(100)-oriented Ag2 S3 surface [#43], film thickness 9.0 Å
functional: r2SCAN+D4
ionization energy: 5.62 eV